Calculated properties

Within r2SCAN+rVV10, a neutral Ta-on-Hf antisite (Ta_{Hf}) in HfTaNb2N4 (P3m1) (calculated in a cell of 32 atoms) is found to have a density of states N(E) averaged over approximately E_F ± 0.4 eV of 0.247 states/eV per atom. A neutral Si-on-C antisite (Si_{C}) (next to 3 Si and 1 V) in VSiC2 (P63mc) (calculated in a cell of 32 atoms) was studied in GGA-PBEsol, where its density of states N(E) averaged over approximately E_F ± 0.4 eV equals 0.535 states/eV per atom. Within GGA-PBE, Cu4InAu3Sn4 (P4mm) is found to have a density of states N(E) averaged over approximately E_F ± 0.4 eV of 0.338 states/eV per atom. Within GGA-PBEsol, As substituting for Si in SmMn2Si2 (I4/mmm) (1 in 10) (remark: doubtful) is found to have a density of states N(E) averaged over approximately E_F ± 0.4 eV of 1.728 states/eV per atom and a spin polarization around the Fermi energy of 59.55 %.